Calculated properties

r²SCAN run on Er10Mn13C18 (space group I-43m) finished: elastic constant (C11) = 317 GPa, elastic constant (C12) = 68.6 GPa, elastic constant (C44) = 90.6 GPa
r2SCAN+rVV10 run on SrLa2MgN (space group P4/mmm) finished: elastic constant (C11) = 92.1 GPa, elastic constant (C12) = 49.9 GPa, elastic constant (C13) = 27.1 GPa, elastic constant (C33) = 69.4 GPa, elastic constant (C44) = 31.4 GPa, elastic constant (C66) = 32.0 GPa
r²SCAN run on Zr3Rh2Ir (space group Cmmm) finished: elastic constant (C11) = 236 GPa, elastic constant (C12) = 142 GPa, elastic constant (C13) = 173 GPa, elastic constant (C22) = 220 GPa, elastic constant (C23) = 179 GPa, elastic constant (C33) = 206 GPa
r²SCAN run on In5 S12 Y3 (space group P2_1/m) finished: elastic constant (C44) = 12.9 GPa, elastic constant (C55) = 30.4 GPa, elastic constant (C66) = 30.6 GPa, elastic constant (C15) = -9.0 GPa, elastic constant (C25) = -6.0 GPa, elastic constant (C35) = -10.1 GPa